{"formula": "Cd2Ca", "sg": "P6_3/mmc, no. 194", "xc": "r2SCAN", "ε_2^inter(0.5 eV)": 70, "ε_2^inter(0.75 eV)": 43, "ε_2^inter(1 eV)": 45, "ε_2^inter(1.25 eV)": 36, "ε_2^inter(1.5 eV)": 23, "ε_2^inter(2 eV)": 15}
{"formula": "Rh5Ca12", "sg": "I4/m, no. 87", "xc": "r2SCAN", "ε_2^inter(0.5 eV)": 38, "ε_2^inter(0.75 eV)": 35, "ε_2^inter(1 eV)": 34, "ε_2^inter(1.25 eV)": 30, "ε_2^inter(1.5 eV)": 21, "ε_2^inter(2 eV)": 13}
{"formula": "PbMn7O12", "sg": "Im-3", "xc": "r²SCAN+U", "ε_2^inter(0.5 eV)": 8.6, "ε_2^inter(0.75 eV)": 8.9, "ε_2^inter(1 eV)": 7.7, "ε_2^inter(1.25 eV)": 5.1, "ε_2^inter(1.5 eV)": 2.2, "ε_2^inter(2 eV)": 3.5}
{"formula": "Al2Ni6Gd3", "sg": "Im-3m, no. 229", "xc": "r2SCAN", "ε_2^inter(3 eV)": 11, "ε_2^inter(5 eV)": 6.1}
{"formula": "PtNiSi2", "sg": "P4mm, no. 99", "xc": "r2SCAN", "ε_2^inter(3 eV)": 18, "ε_2^inter(5 eV)": 12}
{"formula": "Sc3S4", "sg": "Cmmm, no. 65", "xc": "r2SCAN", "ε_2^inter(3 eV)": 4.6, "ε_2^inter(5 eV)": 7.7}
{"formula": "Rh7Ni2Y3", "sg": "R-3m, no. 166", "xc": "r2SCAN", "ε_2^inter(3 eV)": 16, "ε_2^inter(5 eV)": 6.1}
{"formula": "Sr3Ag2Sb4", "sg": "C2/m", "xc": "r²SCAN+rVV10", "ε_2^inter(3 eV)": 16, "ε_2^inter(5 eV)": 6.7}
{"formula": "Ga4NiCo2Mn", "sg": "R-3m, no. 166", "xc": "r2SCAN", "ε_2^inter(0.5 eV)": 23, "ε_2^inter(0.75 eV)": 19, "ε_2^inter(1 eV)": 21, "ε_2^inter(1.25 eV)": 19, "ε_2^inter(1.5 eV)": 14, "ε_2^inter(2 eV)": 13}
{"formula": "FeZrSi2", "sg": "Pnma, no. 62", "xc": "r2SCAN", "ε_2^inter(0.5 eV)": 22, "ε_2^inter(0.75 eV)": 18, "ε_2^inter(1 eV)": 19, "ε_2^inter(1.25 eV)": 19, "ε_2^inter(1.5 eV)": 24, "ε_2^inter(2 eV)": 29}
{"formula": "GaAu6Sr2", "sg": "Fm-3m, no. 225", "xc": "r2SCAN", "ε_2^inter(0.5 eV)": 22, "ε_2^inter(0.75 eV)": 32, "ε_2^inter(1 eV)": 34, "ε_2^inter(1.25 eV)": 28, "ε_2^inter(1.5 eV)": 14, "ε_2^inter(2 eV)": 20}
{"formula": "Ni2La5Ge", "sg": "I4/mcm, no. 140", "xc": "r2SCAN", "ε_2^inter(0.5 eV)": 95, "ε_2^inter(0.75 eV)": 68, "ε_2^inter(1 eV)": 48, "ε_2^inter(1.25 eV)": 30, "ε_2^inter(1.5 eV)": 21, "ε_2^inter(2 eV)": 21}